According to r2SCAN molecular dynamics, the recoil ejection of Si from the surface of bare Si(100), with buckled dimers (p(2×2)) (kick along the outward normal to the Si atom, which has 3 Si-Si bonds to the surface and is outermost, 1.18 nm² cell at 0 K, one trajectory after a recoil of 8.431 eV) has a restoring force on Si at 7.19 fs of 2.66 eV/Å, a restoring force on Si at 15.01 fs of 3.63 eV/Å, a restoring force on Si at 22.51 fs of 3.42 eV/Å, a restoring force on Si at 33.24 fs of 2.00 eV/Å, a restoring force on Si at 45.96 fs of 1.22 eV/Å and a restoring force on Si at 60.44 fs of 0.86 eV/Å.

According to r2SCAN molecular dynamics, the recoil ejection of Si from the surface of rearranged form of amorphous Si3N4 with NH2 and NH (kick along the outward normal to the Si atom, which has 4 Si-N bonds to the surface and lies 3.29 Å below the highest atom, 1.16 nm² cell at 0 K, one trajectory after a recoil of 19.35 eV) (remark: a learned potential made the glass) has a restoring force on Si at 46.57 fs of 2.82 eV/Å, a restoring force on Si at 58.57 fs of 1.57 eV/Å, a restoring force on Si at 73.53 fs of 0.53 eV/Å and a restoring force on Si at 89.9 fs of 0.25 eV/Å.